Calculated properties

B2GP-PLYP-D3(BJ)//ωB97X-D3(BJ) run on the gas-phase dissociative electron attachment e⁻ + TaHF3 → TaHF2⁻ + F (remark: not checked against measurements) finished: reaction threshold energy from thermochemistry at 0 K = 5.17 eV
harmonic transition-state theory on optB88-vdW//rev-vdW-DF2 run on SiH3OC(CH3)(CHC(CH3)(O))* → SiH2OC(CH3)(CHC(CH3)(O))* + H* on the Si-terminated PtSi(011) surface (b < a < c) (remark: the same calculation in rev-vdW-DF2 missed its lab check on barriers; a lower, chelated state may have been missed) finished: log10 k_f(200 °C) in s⁻¹ = 6.8, log10 k_f(300 °C) in s⁻¹ = 7.7, log10 k_f(400 °C) in s⁻¹ = 8.3
HSE06 (partly with r2SCAN force constants) + T-matrix and Boltzmann transport run on diamond cubic Si (Fd-3m), vacancy on Si's site, charge +2, no free-carrier scattering, 1e20 defects/cm³ (remark: the same calculation in r2SCAN missed its lab check on dopants that give free carriers; the change in the bonds probably reaches beyond the atoms calculated; from a small supercell, whose images affect the defect strongly; a lower structure may have been missed; this charge state may not be the stable one; rough, as an atom is too loosely held to be harmonic) finished: k_L (T = 300 K, boundary scattering length 20 nm) = 12.2 W m⁻¹ K⁻¹, k_L (T = 300 K, boundary scattering length 100 nm) = 20.8 W m⁻¹ K⁻¹, k_L (T = 300 K, boundary scattering length 1000 nm) = 27.3 W m⁻¹ K⁻¹
PBEsol + Landauer transport run on θ-CuAl2(110)/F (8.2 nm⁻²)/θ-CuAl2(110) junction with Al termination below and Al2 termination above, listed from the bottom up, close-packed rows parallel (remark: the same calculation in r2SCAN missed its lab check on sharp joins of pure metals; an idealized interface) finished: areal resistance = 1.13 fΩ m², average probability of electron reflection = 51.0 %, Landauer G/A = 0.4526 ×10¹⁵ S/m²